{"formula": "GdAg7V8F48", "sg": "C2/m", "xc": "r2SCAN meta-GGA", "cell volume per atom [Å³ per atom]": 15.3}
{"formula": "monoclinic Tl2WO4", "sg": "C2", "xc": "r2SCAN+rVV10", "enthalpy of formation [eV atom⁻¹]": -1.76, "experiment": "Tl2WO4 (phase not stated): formation enthalpy -1159 kJ/mol (298 K)"}